Relaxed structures from a DFT study of the etch step (*GeCl)(*Si)2SiCl + H(g) → (*Si)2SiHCl + *GeCl• (H• breaking the Si-Ge dimer bond, from the Si side) on Si0.5Ge0.5(100)-(2×1), with one Cl on each dimer atom

They can include metastable forms and reference structures, such as a clean host or a free molecule. Learned potentials proposed many of the starting structures, and made any amorphous part.

A slab (Cl8Ge28H17Si28, net moment 1 μB), relaxed in r2SCAN+rVV10 with the first 32 atoms held:
81
Lattice="11.0667 0 0 0 11.0667 0 0 0 25" pbc="T T F"
H 3.596 0.844 6.008
H 9.13 0.837 6.005
H 4.705 1.918 6.013
H 10.255 1.961 6.027
H 0.814 3.578 6.035
H 6.37 3.603 6.013
H 1.926 4.693 6.019
H 7.489 4.716 6.039
H 9.122 6.337 6.039
H 3.593 6.367 6
H 4.722 7.495 6.027
H 10.248 7.492 6.04
H 0.82 9.111 6.042
H 6.348 9.117 6.04
H 1.931 10.231 6.012
H 7.464 10.232 6.009
Ge 2.767 0 6.954
Ge 8.3 0 6.954
Si 0 2.767 6.954
Ge 5.533 2.767 6.954
Ge 2.767 5.533 6.954
Si 8.3 5.533 6.954
Si 0 8.3 6.954
Si 5.533 8.3 6.954
Si 1.383 1.383 8.337
Ge 6.917 1.383 8.337
Si 4.15 4.15 8.337
Ge 9.683 4.15 8.337
Si 1.383 6.917 8.337
Si 6.917 6.917 8.337
Ge 4.15 9.683 8.337
Ge 9.683 9.683 8.337
Si 2.725 2.804 9.668
Si 0.047 5.513 9.697
Ge 5.537 5.533 9.717
Ge 2.753 8.281 9.736
Si 8.258 8.301 9.682
Si 5.546 11.048 9.71
Ge 0.002 0.044 9.757
Ge 8.332 2.743 9.78
Ge 4.114 1.382 10.987
Ge 9.659 6.897 10.986
Si 1.366 4.126 11.121
Si 6.938 4.164 11.06
Si 1.4 9.702 11.059
Si 9.715 1.4 11.216
Ge 4.164 6.923 11.209
Ge 6.904 9.665 11.157
Ge 5.538 2.774 12.365
Si 8.281 5.541 12.374
Ge 11.053 8.321 12.364
Si 2.769 11.056 12.377
Si 0.035 2.765 12.566
Ge 2.729 5.491 12.589
Si 5.537 8.307 12.631
Ge 8.337 11.06 12.613
Si 1.434 1.295 13.825
Si 6.97 6.846 13.847
Si 4.103 9.768 13.849
Ge 6.832 1.416 13.924
Ge 4.22 4.098 13.93
Ge 9.654 4.228 13.861
Ge 1.295 6.965 13.915
Si 9.774 9.628 13.894
Si 5.015 0.446 15.129
Ge 3.269 2.184 15.111
Ge 7.761 3.325 15.13
Si 6.038 5.094 15.123
Si 10.55 6.036 15.146
Ge 8.814 7.779 15.087
Ge 2.247 8.877 15.094
Si 0.48 10.607 15.082
Cl 11.037 0.072 16.992
Cl 5.558 5.62 17.041
Cl 5.51 10.998 17.045
Cl 2.712 2.712 17.132
Cl 11.012 5.539 17.074
Cl 8.26 8.316 17.107
Cl 2.759 8.37 17.132
Cl 8.27 2.845 17.175
H 2.811 0.07 18.608

A slab (Cl8Ge28H17Si28, net moment 1 μB), relaxed in r2SCAN+rVV10 with the first 32 atoms held:
81
Lattice="11.0667 0 0 0 11.0667 0 0 0 25" pbc="T T F"
H 3.596 0.844 6.008
H 9.13 0.837 6.005
H 4.705 1.918 6.013
H 10.255 1.961 6.027
H 0.814 3.578 6.035
H 6.37 3.603 6.013
H 1.926 4.693 6.019
H 7.489 4.716 6.039
H 9.122 6.337 6.039
H 3.593 6.367 6
H 4.722 7.495 6.027
H 10.248 7.492 6.04
H 0.82 9.111 6.042
H 6.348 9.117 6.04
H 1.931 10.231 6.012
H 7.464 10.232 6.009
Ge 2.767 0 6.954
Ge 8.3 0 6.954
Si 0 2.767 6.954
Ge 5.533 2.767 6.954
Ge 2.767 5.533 6.954
Si 8.3 5.533 6.954
Si 0 8.3 6.954
Si 5.533 8.3 6.954
Si 1.383 1.383 8.337
Ge 6.917 1.383 8.337
Si 4.15 4.15 8.337
Ge 9.683 4.15 8.337
Si 1.383 6.917 8.337
Si 6.917 6.917 8.337
Ge 4.15 9.683 8.337
Ge 9.683 9.683 8.337
Si 2.726 2.794 9.667
Si 0.039 5.52 9.693
Ge 5.538 5.531 9.719
Ge 2.754 8.279 9.732
Si 8.269 8.301 9.68
Si 5.541 11.056 9.706
Ge 11.065 0.046 9.763
Ge 8.329 2.744 9.784
Ge 4.107 1.373 11.005
Ge 9.67 6.908 11.006
Si 1.342 4.109 11.094
Si 6.936 4.165 11.07
Si 1.403 9.698 11.058
Ge 6.924 9.689 11.13
Si 9.71 1.403 11.227
Ge 4.163 6.925 11.206
Ge 5.538 2.768 12.378
Si 8.286 5.542 12.381
Ge 0.007 8.336 12.392
Si 2.759 11.033 12.396
Ge 2.712 5.459 12.539
Ge 8.333 0.002 12.632
Si 0.024 2.772 12.577
Si 5.571 8.329 12.582
Si 1.428 1.292 13.821
Si 6.971 6.88 13.817
Si 4.168 9.774 13.824
Ge 4.185 4.099 13.907
Ge 9.624 4.223 13.902
Ge 1.283 6.895 13.897
Si 9.781 9.636 13.909
Ge 6.839 1.443 13.97
Ge 2.463 8.656 15.049
Si 5.014 0.461 15.142
Ge 3.254 2.184 15.109
Si 5.957 5.176 15.063
Ge 8.808 7.79 15.092
Ge 7.663 3.423 15.17
Si 10.531 6.032 15.165
Si 0.098 11.008 15.221
Cl 9.916 1.213 16.265
H 0.866 10.314 16.285
Cl 5.422 5.767 16.946
Cl 2.642 2.627 17.137
Cl 11.015 5.546 17.091
Cl 2.921 8.224 17.11
Cl 8.277 8.349 17.115
Cl 5.475 11.002 17.064
Cl 7.856 3.266 17.327

A slab (Cl8Ge28H17Si28, net moment 1 μB), relaxed in r2SCAN+rVV10 with the first 32 atoms held:
81
Lattice="11.0667 0 0 0 11.0667 0 0 0 27.5" pbc="T T F"
H 3.596 0.844 6.008
H 9.13 0.837 6.005
H 4.705 1.918 6.013
H 10.255 1.961 6.027
H 0.814 3.578 6.035
H 6.37 3.603 6.013
H 1.926 4.693 6.019
H 7.489 4.716 6.039
H 9.122 6.337 6.039
H 3.593 6.367 6
H 4.722 7.495 6.027
H 10.248 7.492 6.04
H 0.82 9.111 6.042
H 6.348 9.117 6.04
H 1.931 10.231 6.012
H 7.464 10.232 6.009
Ge 2.767 0 6.954
Ge 8.3 0 6.954
Si 0 2.767 6.954
Ge 5.533 2.767 6.954
Ge 2.767 5.533 6.954
Si 8.3 5.533 6.954
Si 0 8.3 6.954
Si 5.533 8.3 6.954
Si 1.383 1.383 8.337
Ge 6.917 1.383 8.337
Si 4.15 4.15 8.337
Ge 9.683 4.15 8.337
Si 1.383 6.917 8.337
Si 6.917 6.917 8.337
Ge 4.15 9.683 8.337
Ge 9.683 9.683 8.337
Si 2.726 2.794 9.668
Si 0.04 5.52 9.694
Ge 5.538 5.531 9.718
Ge 2.754 8.279 9.732
Si 8.27 8.3 9.68
Si 5.541 11.055 9.706
Ge -0.001 0.046 9.763
Ge 8.329 2.744 9.783
Ge 4.108 1.373 11.006
Ge 9.671 6.907 11.007
Si 1.342 4.109 11.094
Si 6.936 4.165 11.069
Si 1.403 9.698 11.058
Ge 6.925 9.689 11.129
Si 9.71 1.403 11.226
Ge 4.164 6.925 11.205
Ge 5.539 2.768 12.379
Si 8.285 5.542 12.383
Ge 0.009 8.336 12.393
Si 2.759 11.031 12.396
Ge 2.713 5.458 12.538
Ge 8.333 0.002 12.631
Si 0.024 2.772 12.576
Si 5.572 8.328 12.581
Si 1.429 1.293 13.82
Si 6.972 6.88 13.818
Si 4.17 9.772 13.825
Ge 4.186 4.099 13.908
Ge 9.625 4.223 13.902
Ge 1.284 6.894 13.898
Si 9.78 9.635 13.908
Ge 6.84 1.441 13.97
Si 5.015 0.459 15.142
Ge 3.255 2.184 15.11
Si 5.959 5.175 15.065
Ge 8.808 7.789 15.094
Ge 2.472 8.648 15.051
Ge 7.664 3.422 15.169
Si 10.532 6.031 15.166
Si 0.097 11.009 15.216
Cl 9.92 1.209 16.27
H 0.871 10.309 16.272
Cl 5.427 5.763 16.949
Cl 2.643 2.626 17.139
Cl 11.014 5.546 17.092
Cl 2.917 8.229 17.117
Cl 8.278 8.349 17.117
Cl 5.475 11.002 17.065
Cl 7.859 3.262 17.326

A slab (Cl8Ge28H17Si28, net moment 1 μB), relaxed in r2SCAN+rVV10 with the first 32 atoms held:
81
Lattice="11.0667 0 0 0 11.0667 0 0 0 27.5" pbc="T T F"
H 3.596 0.844 6.008
H 9.13 0.837 6.005
H 4.705 1.918 6.013
H 10.255 1.961 6.027
H 0.814 3.578 6.035
H 6.37 3.603 6.013
H 1.926 4.693 6.019
H 7.489 4.716 6.039
H 9.122 6.337 6.039
H 3.593 6.367 6
H 4.722 7.495 6.027
H 10.248 7.492 6.04
H 0.82 9.111 6.042
H 6.348 9.117 6.04
H 1.931 10.231 6.012
H 7.464 10.232 6.009
Ge 2.767 0 6.954
Ge 8.3 0 6.954
Si 0 2.767 6.954
Ge 5.533 2.767 6.954
Ge 2.767 5.533 6.954
Si 8.3 5.533 6.954
Si 0 8.3 6.954
Si 5.533 8.3 6.954
Si 1.383 1.383 8.337
Ge 6.917 1.383 8.337
Si 4.15 4.15 8.337
Ge 9.683 4.15 8.337
Si 1.383 6.917 8.337
Si 6.917 6.917 8.337
Ge 4.15 9.683 8.337
Ge 9.683 9.683 8.337
Si 2.731 2.793 9.663
Si 0.042 5.527 9.7
Ge 5.536 5.534 9.719
Ge 2.755 8.278 9.738
Si 8.271 8.294 9.675
Si 5.532 11.053 9.712
Ge -0.001 0.046 9.758
Ge 8.329 2.746 9.78
Ge 4.094 1.372 11.018
Ge 9.674 6.92 11.017
Si 1.371 4.125 11.087
Si 6.936 4.166 11.067
Si 1.4 9.702 11.057
Ge 6.905 9.656 11.118
Si 9.711 1.404 11.216
Ge 4.165 6.922 11.215
Ge 5.533 2.774 12.376
Si 8.284 5.546 12.381
Ge 0.013 8.352 12.409
Si 2.741 11.031 12.414
Si 0.052 2.782 12.537
Ge 2.732 5.464 12.572
Si 5.566 8.305 12.611
Ge 8.317 11.04 12.579
Si 1.412 1.312 13.83
Si 4.143 9.759 13.834
Ge 6.833 1.398 13.915
Ge 9.669 4.228 13.851
Si 6.972 6.845 13.862
Ge 1.3 6.926 13.911
Si 9.753 9.65 13.902
Ge 4.22 4.099 13.95
Si 5.01 0.449 15.13
Ge 3.257 2.184 15.118
Ge 7.778 3.305 15.099
Si 6.065 5.07 15.133
Ge 8.812 7.79 15.098
Ge 2.481 8.648 15.145
Si 10.903 0.184 15.18
Si 10.544 6.036 15.153
H 9.887 1.213 15.525
Cl 3.326 7.837 16.96
Cl 0.564 10.571 16.988
Cl 2.676 2.693 17.139
Cl 5.73 5.463 17.11
Cl 11.011 5.555 17.085
Cl 8.253 8.351 17.112
Cl 5.467 11.005 17.058
Cl 8.266 2.85 17.161
